GGA-PBEsol predicts that fluorite-type AuIn2 has a density of states within about 0.2 eV of the Fermi energy of 0.347 states/eV per atom, a mean carrier speed at the Fermi energy of 11.42 10⁵ m/s, a shear modulus (VRH average) of 21.99 GPa, a Young's modulus (Voigt–Reuss–Hill average) of 59.76 GPa, a c11 of 95.13 GPa and a c12 of 58.20 GPa.